Q: What does RPBE//rev-vdW-DF2 give for SiH2I2(a) → SiH2I(a) + I(a) on the Si-terminated (111) face of CoSi2 (remark: not checked against measurements)?
A: The reaction energy (each species adsorbed separately) is -1.03 eV.

Task: estimate the RPBE//rev-vdW-DF2 result for the reaction Mo((CH3)3CN)2Cl2* → Mo(CH3C(CH2)(CH3)N)((CH3)3CN)Cl2* + H* on Mo(110) (remark: this method puts whole depositions too far uphill).
Answer: reaction energy (each species adsorbed separately) -0.08 eV

Q: What does rev-vdW-DF2 give for the reaction Ta(N(CH3)2)(NH3)* → Ta(N(CH3)2)* + NH3* on N-terminated ε-TaN(10-11) (remark: this method puts whole depositions too far uphill)?
A: The reaction energy (each species adsorbed separately) is -0.31 eV.

Task: estimate the r2SCAN+rVV10//rev-vdW-DF2 result for the reaction Ti(CH3NCH2)(N(CH3)2)2(Cp)* → Ti(N(CH3)2)2(Cp)* + CH3NCH2* on N/Ti-terminated TiN(100) (remark: this method puts whole depositions too far uphill).
Answer: reaction energy (each species adsorbed separately) -0.07 eV

Q: What does rev-vdW-DF2//r2SCAN+rVV10 give for the reaction HfI4 → HfI4* (between the inhibitors) at a full inhibitor layer of bis(dimethylamino)dimethylsilane (bound by SiMe2(NMe2)2 → SiC6H17N2* + ½ H2; 1.9 per nm²) on clean (0001) facet of Ru (slab cell with a surface area of 1.57 nm²) (remark: not checked against measurements; the inhibitors move aside, over an unknown barrier)?
A: The reaction energy (from the separated reactants to the adsorbed products) is -2.20 eV.

Task: estimate the rev-vdW-DF2//r2SCAN+rVV10 result for the etch step (*O)(*Si)(*SiF)SiF + F(g) → (*Si)(*SiF)SiF2 + *O• (F• breaking the Si-O back bond, from the Si side; O inserted in one of its back bonds) on F-terminated Si(100)-(2×1), one F per dimer atom (A = 1.18 nm² per surface cell) (remark: not checked against measurements; other bonds change too).
Answer: reaction energy (from the separated reactants to the product) -3.28 eV and reaction energy (from the separated reactants to the product, at the best site found) -3.28 eV

Task: estimate the r2SCAN+rVV10//rev-vdW-DF2 result for the reaction SiF* + H* → HF* + Si* on Si-terminated Mo3Si(110) (remark: not checked against measurements).
Answer: reaction energy (each species adsorbed separately) 1.06 eV

Task: estimate the HSE06-D3(BJ)//r2SCAN+rVV10 result for the reaction SiH2Cl* → SiH2* + Cl* (decomposition of an adsorbed fragment; the group's Cl moves to a surface Si atom that is three or more bonds from its site, and its Si atom bonds to a surface Si atom that is two bonds from its site) at the two atoms of one dimer (Si-SiH2Cl and Si-Cl) on otherwise clean 2×1-reconstructed Si(001) with one Ge atom at the closest like top site that shares no bond with the site (lateral cell area of 2.36 nm²) (remark: not checked against measurements; the path was followed in a higher electronic state).
Answer: reaction energy -0.60 eV

Q: What does rev-vdW-DF2 give for SiCl3CH3* dissociation to CH3* and SiCl3* on the Si termination of ZrSi2(021) (c < a < b setting) (remark: not checked against measurements)?
A: The reaction energy (each species adsorbed separately) is -1.11 eV.

Task: estimate the PBE0-D3(BJ) on r2SCAN+rVV10 geometries result for the reaction Si-C + HF → Si-F + H-C of one molecule with one Si-C bond in amorphous Si40C44H60 (SiC:H, [H] = 42 at.%) (one site picked for a low TS, d(Si–C) = 1.9 Å, CN(attacked Si) = 4 C, CN(leaving C) = 4 Si, ∠Si–C–Si = 84°, 104°, 136° to the bond) (remark: the same calculation in r2SCAN+rVV10 missed its lab check on reaction energies; the glass is a bond-switching model).
Answer: reaction energy (from the free gas and the empty glass, negative if favourable) -1.01 eV

Q: What does ωB97M-V//r2SCAN+rVV10 give for the reaction Ru(C6H6)(chd·H)* + H2 → Ru(chd·H)(H2)* + C6H6 (with further changes of bonds) on methylated amorphous SiO2 (a model of SiOCH), with 2.8 Si-CH3 and 1.4 OH per nm², carrying the product of O-H* + Ru(C6H6)(chd) → O-Ru(C6H6)(chd·H)* (slab cell with a surface area of 1.45 nm²) (remark: not checked against measurements; one patch of a glass that a learned potential made; other bonds change too; the slab may have a lower form)?
A: The reaction energy (from the separated reactants to the adsorbed products) is 0.75 eV, the reaction energy (from the separated reactants to the separated products) is 1.36 eV and the desorption energy of the gaseous product is 0.60 eV.

Q: What does rev-vdW-DF2//r2SCAN+rVV10 give for the reaction MoCl5 → MoCl4* + Cl* at a full inhibitor layer of diethyl disulfide (bound by Et2S2 → 2 C2H5S*; 2.7 per nm²), less one molecule per cell, on clean (110) facet of W (slab cell with a surface area of 1.48 nm²) (remark: not checked against measurements; the inhibitors move aside, over an unknown barrier)?
A: The reaction energy (from the separated reactants to the adsorbed products) is -5.73 eV.